First-principles data

At the r2SCAN+U level, Ti2GeO3 (Cmc21, orthorhombic) shows a magnetic moment of 0.00 μB/atom.

At the r2SCAN+U level, TiNb2O3 (P4/mmm, tetragonal) shows a magnetic moment of 0.00 μB/atom.